orthorhombic chromium aluminum germanide Cr₃Al₂Ge₄(0 0 1) surface in Pmmn by r2SCAN → workfunction 4.75 eV
monoclinic niobium dioxide(3 0 2̄) surface in P2₁/c by r2SCAN+rVV10 → workfunction 4.00 eV
tetragonal Fe-Cu-Au compound Fe₃Cu₂Au₃(1 1 0) surface in P4/mmm by r2SCAN → workfunction 4.73 eV
orthorhombic W-Mo compound W₅Mo(1 0 1) surface in Cmmm by r2SCAN+rVV10 → workfunction 4.35 eV